SiO2(101) (α-cristobalite, 4.9 single SiOH/nm²), reaction O-[C3H9Si]* + MoCl5 → O-MoCl4* + [C3H9Si]Cl at a full inhibitor layer of (dimethylamino)trimethylsilane (bound by SiMe3(NMe2) + H* → SiC3H9* + C2H7N; 2.5 per nm²), less one molecule per cell,, 1.63 nm² cell, gas at 10 Pa by transition-state theory on rev-vdW-DF2//r2SCAN+rVV10 (remark: not checked against measurements; an unconfirmed saddle; with estimated vibrations) -> log10(r_net / s⁻¹) per site at 250 °C, competing reactions neglected -21.5, log10(r_net / s⁻¹) per site at 400 °C, competing reactions neglected -17.2, log10(r_net / s⁻¹) per site at 550 °C, competing reactions neglected -14.4